DFT results

At the r2SCAN level, Al<sub>2</sub>GaInSb<sub>4</sub> (No. 111) shows a harmonic average of the effective mass of holes over crystal directions of 0.136 mₑ.

At the r2SCAN+SOC level, Be<sub>7</sub>HgS<sub>5</sub>Se<sub>3</sub> (No. 156) shows a harmonic average of the effective mass of holes over crystal directions of 0.816 mₑ.

At the r2SCAN level, Al<sub>3</sub>Sc<sub>4</sub>N<sub>7</sub> (No. 166) shows a harmonic average of the effective mass of holes over crystal directions of 0.460 mₑ.

At the TASK level, RbLiHgSe2 (I-4m2) shows a harmonic average of the effective mass of holes over crystal directions of 0.591 mₑ.